HSE06//r²SCAN+rVV10 gives the removal of one surface atom as GeCl(g) on 18.8 O per nm² adsorbed on Ge(100)-(2×1) with both atoms of every dimer singly capped by Cl (1.28 nm² surface cell) (remark: not checked against measurements; a rebuilt layer, which a real surface needn't reach; an upper bound) a ΔE_removal at the most favorable site found, with any ligands drawn from the surface of 3.03 eV.